- GaP (gallium phosphide), vacancy–cadmium complex (V_P–Cd_Ga), +1 charge state, S = 1/2, symmetry close to Cs: HSE (remark: this charge is never the stable one) net spin on all the Cd atoms 0.13 electrons, net spin on all the Ga atoms 0.63 electrons, net spin on all the P atoms 0.24 electrons